With PBE0-D3(BJ), we obtain for gaseous Sc(iPr)Cl2 a dipole moment of 3.30 D, a HOMO energy, E_HOMO of -6.83 eV, a computed energy difference between the LUMO and the HOMO of 4.73 eV, a zero-point vibrational energy of 245.1 kJ/mol, a S° at T = 298 K of 416 J/(mol K) and a harmonic frequency of the strongest IR band of 463 cm^-1. Calculations on gaseous La(triaz)3 (triaz: 1,3-diisopropyltriazenido) with PBE0-D3(BJ) yield a dipole moment of 0.70 D, a HOMO energy, E_HOMO of -5.98 eV, a computed energy difference between the LUMO and the HOMO of 5.06 eV, a zero-point vibrational energy of 1601.2 kJ/mol, a S° at T = 298 K of 943 J/(mol K) and a harmonic frequency of the strongest IR band of 1399 cm^-1. Calculations on the isolated neutral P–Mo diatomic system (lowest state found, positive when the dipole vector (− to +) points toward Mo) with scalar-relativistic r²SCAN yield a dipole moment μ at an interatomic distance of 0.5 Å of 0.09 D, a dipole moment μ at an interatomic distance of 0.6 Å of 0.09 D, a dipole moment μ at an interatomic distance of 0.7 Å of 2.72 D, a dipole moment μ at an interatomic distance of 0.8 Å of 2.21 D, a dipole moment μ at an interatomic distance of 0.9 Å of 0.07 D and a dipole moment μ at an interatomic distance of 1 Å of 1.29 D. With PBE0-D3(BJ), we obtain for gaseous HfF4(NMe3) a dipole moment of 5.60 D, a HOMO energy, E_HOMO of -8.64 eV, a computed energy difference between the LUMO and the HOMO of 8.16 eV, a zero-point vibrational energy of 345.8 kJ/mol, a S° at T = 298 K of 453 J/(mol K) and a harmonic frequency of the strongest IR band of 616 cm^-1. With ωB97M-V without VV10//ωB97X-D3(BJ), we obtain for gaseous AlCl(SH) (name: chloro(sulfanyl)aluminium) a dipole moment of 2.22 D. Calculations on the isolated neutral Pd–Ag diatomic system (lowest state found, positive when the dipole vector (− to +) points toward Ag) with scalar-relativistic r²SCAN yield a dipole moment μ at an interatomic distance of 1.4 Å of -0.48 D, a dipole moment μ at an interatomic distance of 1.5 Å of -0.47 D, a dipole moment μ at an interatomic distance of 1.6 Å of -0.44 D, a dipole moment μ at an interatomic distance of 1.8 Å of -0.34 D, a dipole moment μ at an interatomic distance of 2 Å of -0.23 D and a dipole moment μ at an interatomic distance of 2.2 Å of -0.03 D. With scalar-relativistic r²SCAN, we obtain for the isolated neutral Ru–Ir diatomic system (lowest state found, positive when the dipole vector (− to +) points toward Ir) a dipole moment μ at an interatomic distance of 0.9 Å of -1.99 D, a dipole moment μ at an interatomic distance of 1 Å of -2.09 D, a dipole moment μ at an interatomic distance of 1.1 Å of -0.68 D, a dipole moment μ at an interatomic distance of 1.2 Å of -0.46 D, a dipole moment μ at an interatomic distance of 1.3 Å of -0.18 D and a dipole moment μ at an interatomic distance of 1.4 Å of 0.10 D. Calculations on gaseous BaMe (name: methylbarium) with ωB97M-V without VV10//ωB97X-D3(BJ) yield a dipole moment of 2.89 D.